Calculated properties

[r²SCAN+rVV10 with HSE06 band edges] hexagonal trirubidium antimonide, Rb monovacancy (V_Rb), site 4f at 1/3 2/3 0.58 (remark: further charges may be stable): transition level above valence band (0/-1) = 0.43 eV, transition level below conduction band (0/-1) = 0.22 eV